{"formula": "t-HfO₂", "case": "at 5 GPa", "xc": "PBE", "lowest optical phonon at the zone centre (negative if imaginary) [cm⁻¹]": 86.13, "mean electronic relative permittivity": 5.050, "measured": "HfO2 (phase not stated) at ambient pressure: electronic permittivity 4 (refractive index squared)"}
{"formula": "Pb₅S₂Se₃", "sg": "No. 166", "xc": "PET-OMat-S (machine-learned potential)", "lowest optical phonon at the zone centre (negative if imaginary) [cm⁻¹]": 22.77}
{"formula": "SnSi₂Ge₃", "sg": "No. 119", "case": "(001)-plane biaxial strain: +0.75%", "xc": "PBE", "lowest optical phonon at the zone centre (negative if imaginary) [cm⁻¹]": 63.07}
{"formula": "Ruddlesden-Popper Ba₂SnO₄", "sg": "No. 139", "case": "+3% biaxial (110) strain at constant perpendicular cell length", "xc": "PBEsol", "lowest optical phonon at the zone centre (negative if imaginary) [cm⁻¹]": 63.27, "mean electronic relative permittivity": 4.391, "long-wavelength refractive index (mean over directions)": 2.095}
{"formula": "ScPb₂TaO₆", "sg": "No. 25", "xc": "SevenNet-l3i5 (machine-learned potential)", "lowest optical phonon at the zone centre (negative if imaginary) [cm⁻¹]": -65.68}
{"formula": "Mg₂TiSiO₆", "sg": "No. 146", "case": "uniaxially strained by +3% along [0001]", "xc": "PBE", "lowest optical phonon at the zone centre (negative if imaginary) [cm⁻¹]": 210.3}
{"formula": "Ba₄Zr₃SnO₁₂", "sg": "No. 123", "case": "(001)-plane biaxial strain: -2%", "xc": "r2SCAN", "lowest optical phonon at the zone centre (negative if imaginary) [cm⁻¹]": 67.09}
{"formula": "WMo₂", "sg": "No. 164", "case": "(0001)-plane biaxial strain: +0.5%", "xc": "PBEsol", "lowest optical phonon at the zone centre (negative if imaginary) [cm⁻¹]": 175.2}
{"formula": "TiO₂-II", "sg": "No. 60", "case": "uniaxially strained by +1.6% along [001]", "xc": "MACE-MPA-0 (machine-learned potential)", "lowest optical phonon at the zone centre (negative if imaginary) [cm⁻¹]": 99.65}
{"formula": "FeIr₆Pt", "sg": "No. 123", "xc": "MACE-MPA-0 (machine-learned potential)", "lowest optical phonon at the zone centre (negative if imaginary) [cm⁻¹]": 95.13}
{"formula": "CoAgCu₂", "sg": "No. 65", "xc": "MACE-MPA-0 (machine-learned potential)", "lowest optical phonon at the zone centre (negative if imaginary) [cm⁻¹]": 66.64}
{"formula": "beta-AgI", "xc": "PBE", "lowest optical phonon at the zone centre (negative if imaginary) [cm⁻¹]": 17.68}
{"formula": "wurtzite GaN", "sg": "No. 186", "case": "(101̄0)-plane biaxial strain: +0.8%", "xc": "Tersoff (force field)", "lowest optical phonon at the zone centre (negative if imaginary) [cm⁻¹]": 154.1}
{"formula": "NbMnCoAl", "sg": "No. 216", "case": "(001)-plane biaxial strain: -1%", "xc": "PBEsol", "lowest optical phonon at the zone centre (negative if imaginary) [cm⁻¹]": 222.3}
{"formula": "Fe₄Co₅Ni", "sg": "No. 65", "xc": "SevenNet-0 (machine-learned potential)", "remark": "doubtful: it relaxed to a cell whose proportions differ from the given one's by over 8%", "lowest optical phonon at the zone centre (negative if imaginary) [cm⁻¹]": -110.8}
{"formula": "hexagonal Li3Sb", "sg": "P63/mmc", "xc": "optB88-vdW", "lowest optical phonon at the zone centre (negative if imaginary) [cm⁻¹]": 54.55}
{"formula": "Ba2ZrPbO6", "sg": "P4/mmm", "case": "-1.2% biaxial strain in the (001) plane", "xc": "SevenNet-l3i5 (machine-learned potential)", "lowest optical phonon at the zone centre (negative if imaginary) [cm⁻¹]": 68.92}
{"formula": "AgBiO2", "sg": "P4mm", "xc": "MACE-MPA-0 (machine-learned potential)", "remark": "doubtful: it relaxed to a cell whose proportions differ from the given one's by over 8%", "lowest optical phonon at the zone centre (negative if imaginary) [cm⁻¹]": 82.95}
{"formula": "WMoS4", "sg": "P-6m2", "xc": "PBE+D3(BJ)", "lowest optical phonon at the zone centre (negative if imaginary) [cm⁻¹]": 33.84}
{"formula": "MoSeTe", "case": "2D form, under an in-plane biaxial strain of +3%", "xc": "PBEsol", "lowest optical phonon at the zone centre (negative if imaginary) [cm⁻¹]": 135.5}
{"formula": "GeSnO₄", "sg": "No. 65", "case": "uniaxially strained by +3% along [010]", "xc": "SevenNet-l3i5 (machine-learned potential)", "lowest optical phonon at the zone centre (negative if imaginary) [cm⁻¹]": 128.4}
{"formula": "GaAlN₂", "sg": "No. 156", "case": "uniaxially strained by -2.25% along [0001]", "xc": "PET-OMat-S (machine-learned potential)", "lowest optical phonon at the zone centre (negative if imaginary) [cm⁻¹]": 184.3}
{"formula": "Cs₂PbO₃", "sg": "No. 36", "case": "at 4 GPa", "xc": "PBEsol", "lowest optical phonon at the zone centre (negative if imaginary) [cm⁻¹]": 44.78, "mean electronic relative permittivity": 4.212, "long-wavelength refractive index (mean over directions)": 2.052}
{"formula": "CuFe₂Co₂Ni₇", "sg": "No. 115", "xc": "MACE-MPA-0 (machine-learned potential)", "lowest optical phonon at the zone centre (negative if imaginary) [cm⁻¹]": 109.7}